Calculations on the (20-3) surface of SrLa8Sc7O24 (space group P-1) with r2SCAN meta-GGA yield a surface energy γ of 1.02 J m⁻². With r2SCAN meta-GGA, we obtain for Ca8Ta11SbO38 (10-1) (space group P2) a surface energy γ of 1.07 J m⁻². With r2SCAN+rVV10, we obtain for Hf4RhCu (102) (space group P4/mmm) a surface energy γ of 2.28 J m⁻². With r2SCAN+rVV10, we obtain for the (21-30) surface of BaNbS3 (space group P63/mmc) a surface energy γ of 0.49 J m⁻². Calculations on the (30-31) surface of GdHg3 (space group P63/mmc) with r2SCAN meta-GGA yield a surface energy γ of 0.74 J m⁻². Calculations on Pt4Zn3Al (001) (space group I4/mmm) with r2SCAN meta-GGA yield a surface energy γ of 1.61 J m⁻². With r2SCAN+D4, we obtain for the (40-1) surface of GeNbTe6 (space group C2/m) a surface energy γ of 0.17 J m⁻². Calculations on TaPd12In3 (103) (space group I4/mmm) with r2SCAN meta-GGA yield a surface energy γ of 1.52 J m⁻². With r2SCAN meta-GGA, we obtain for the (001) surface of Ni15ZnGe4 (space group P4/mmm) a surface energy γ of 2.19 J m⁻². Calculations on BiGa7Nb8O32 (20-1) (space group Cm) with r2SCAN meta-GGA yield a surface energy γ of 0.60 J m⁻². With r2SCAN meta-GGA, we obtain for NiCu8 (01-13) (space group P-3m1) a surface energy γ of 1.64 J m⁻². With r2SCAN meta-GGA, we obtain for Ti3MoIr2 (01-11) (space group P-3m1) a surface energy γ of 2.96 J m⁻².